Simulation summary

We ran r2SCAN on RhOF [Pnma] and found that its ρ is 6.74 g/cc and its cohesive energy of the solid is 4.30 eV atom⁻¹.